DFT results

At the r²SCAN level, the F 1s core level of Ag1 Ba1 F1 Se1 [#129] (reference: LiF, in space group 225) shows a core-electron binding energy shift (ΔCEBE) of 2.50 eV, an initial-state component of the XPS chemical shift of 4.11 eV and a final-state screening contribution to the chemical shift of -1.61 eV.